Computed values

Within r2SCAN+rVV10, Th2ReN3 [Immm] is found to have a ρ of 12.90 g cm⁻³, a cohesive energy of 7.31 eV atom⁻¹ and a density of states at the Fermi level of 0.218 per eV per atom. Within r2SCAN+rVV10, KInO [R3m] is found to have a ρ of 4.64 g cm⁻³ and a cohesive energy of 3.36 eV atom⁻¹. the calcium palladium bromide CaPdBr6 [R-3, no. 148] was studied in rev-vdW-DF2, where its ρ equals 4.62 g cm⁻³. the holmium bismuth thorium oxide HoBiThO2 [I4mm, no. 107] was studied in GGA-PBEsol, where its ρ equals 10.79 g cm⁻³. Li2CaTl [Fm-3m] was studied in r²SCAN, where its ρ equals 4.92 g cm⁻³, its energy relative to competing phases equals 8 meV/atom, its cohesive energy equals 2.13 eV atom⁻¹ and its density of states at the Fermi level equals 0.63 per eV per atom. Within r2SCAN+rVV10, the rubidium potassium gold antimonide Rb2KAu3Sb2 [R-3m, no. 166] is found to have a ρ of 6.84 g cm⁻³, an energy relative to competing phases of 26 meV/atom and a cohesive energy of 2.94 eV atom⁻¹. Within r²SCAN, Ba2SrCa [Fm-3m] is found to have a ρ of 2.90 g cm⁻³, a cohesive energy of 1.95 eV atom⁻¹ and a density of states at the Fermi level of 1.68 per eV per atom. the bismuth telluride Bi2Te [P-3m1, no. 164] was studied in r²SCAN, where its ρ equals 8.33 g cm⁻³, its energy relative to competing phases equals 5 meV/atom, its cohesive energy equals 2.43 eV atom⁻¹ and its density of states at the Fermi level equals 0.04 per eV per atom. Within r²SCAN, Sc2PbH2 [I4/mmm] is found to have a ρ of 6.91 g cm⁻³, a cohesive energy of 3.77 eV atom⁻¹ and a density of states at the Fermi level of 0.191 per eV per atom. NbPO5 [P1, no. 1] was studied in r²SCAN, where its ρ equals 3.39 g cm⁻³, its energy relative to competing phases equals 39 meV/atom and its cohesive energy equals 6.09 eV atom⁻¹. Within r2SCAN+rVV10, Lu3ScS2Cl4 [P3m1, no. 156] is found to have a ρ of 5.92 g cm⁻³, an energy relative to competing phases of 18 meV/atom, a cohesive energy of 5.18 eV atom⁻¹ and a density of states at the Fermi level of 0.34 per eV per atom. Within r²SCAN, intermetallic V7Pt [Im-3m, no. 229] is found to have a ρ of 8.59 g cm⁻³, a cohesive energy of 5.04 eV atom⁻¹ and a density of states at the Fermi level of 0.78 per eV per atom.